Simulation summary

Co2ZnGa5 (space group P42/m) by r2SCAN meta-GGA => quadrupole coupling size (Zn) 35.5 MHz, highest NQR line (Zn) 10.7 MHz
PbMgO3 (space group R3c) by r2SCAN meta-GGA => energy above hull 0.0 meV/atom, cohesive energy 4.40 eV/atom, density 7.70 g/cm³, formation energy with spin-orbit coupling -1.743 eV/atom